Calculated properties

According to vdW-DF2, F replacing O (F_O) (next to 4 Mg and 2 Zn) in Mg₅ZnO₆ (C2/m, no. 12) (1 in 12) (remark: doubtful) has a total magnetic moment per cell of 0.122 Bohr magnetons and a largest atomic spin magnetic moment of 0.021 Bohr magnetons. At the RPBE level, Br replacing S (Br_S) in marcasite ferrous disulfide (Pnnm, no. 58) (under +2% of biaxial strain in the (001) plane, 1 in 16) shows a total magnetic moment per cell of 0.986 Bohr magnetons and a largest atomic spin magnetic moment of 0.278 Bohr magnetons. At the PBE+D3 level, C replacing N (C_N) (next to 3 Al and 1 Ga) in Ga₂AlN₃ (P3m1, no. 156) (1 in 12) (remark: doubtful: the moment doesn't fit the electron count, so bands are partly filled on this k-mesh) shows a total magnetic moment per cell of 0.548 Bohr magnetons and a largest atomic spin magnetic moment of 0.100 Bohr magnetons. At the PBEsol level, Ba replacing Cs (Ba_Cs) in cesium hexaiodozirconate (Cs₂ZrI₆) (Fm3̄m, no. 225) (12.5% Ba) shows a total magnetic moment per cell of 0.999 Bohr magnetons and a largest atomic spin magnetic moment of 0.223 Bohr magnetons. At the PBEsol level, Te replacing As (Te_As) in Al₄SbAs₃ (P4̄3m, no. 215) (1 in 12) (remark: doubtful) shows a total magnetic moment per cell of 0.035 Bohr magnetons and a largest atomic spin magnetic moment of 0.000 Bohr magnetons. According to r2SCAN, a neutral Sc vacancy (V_Sc) (site 1 of 3) in Sc₆InN₇ (C2/m, no. 12) (28-atom cell) (remark: doubtful: the moment doesn't fit the electron count, so bands are partly filled on this k-mesh) has a total magnetic moment per cell of 1.858 Bohr magnetons and a largest atomic spin magnetic moment of 0.374 Bohr magnetons. At the PBEsol level, B replacing Si (B_Si) in α-quartz silicon(IV) oxide (P3₁21, no. 152) (1 in 9) shows a total magnetic moment per cell of 1 Bohr magnetons and a largest atomic spin magnetic moment of 0.239 Bohr magnetons. According to r2SCAN, a neutral Si vacancy (site 1 of 3) in open-framework Si (Si24) (Cmcm) (36-atom cell) (remark: doubtful: the moment doesn't fit the electron count, so bands are partly filled on this k-mesh) has a total magnetic moment per cell of 1.558 Bohr magnetons and a largest atomic spin magnetic moment of 0.229 Bohr magnetons. According to r2SCAN, a neutral Mg vacancy (V_Mg) (site 2 of 4) in CdMg₄S₅ (Cm, no. 8) (30-atom cell) has a total magnetic moment per cell of 1.974 Bohr magnetons and a largest atomic spin magnetic moment of 0.291 Bohr magnetons. At the r2SCAN level, a neutral Sc vacancy (V_Sc) (site 3 of 3) in Sc₅GaN₆ (P3̄m1, no. 164) (48-atom cell) (remark: doubtful: the moment doesn't fit the electron count, so bands are partly filled on this k-mesh) shows a total magnetic moment per cell of 2.241 Bohr magnetons and a largest atomic spin magnetic moment of 0.261 Bohr magnetons. According to mBJ, C replacing N (C_N) in willemite-II trisilicon tetranitride (I4̄3d, no. 220) (1 in 16) has a total magnetic moment per cell of 1 Bohr magnetons and a largest atomic spin magnetic moment of 0.410 Bohr magnetons. According to LDA, Al replacing Ge (Al_Ge) (site 3 of 4) in Ge₄SSe₃ (Pm, no. 6) (1 in 16) (remark: doubtful: the moment doesn't fit the electron count, so bands are partly filled on this k-mesh) has a total magnetic moment per cell of 0.730 Bohr magnetons and a largest atomic spin magnetic moment of 0.112 Bohr magnetons.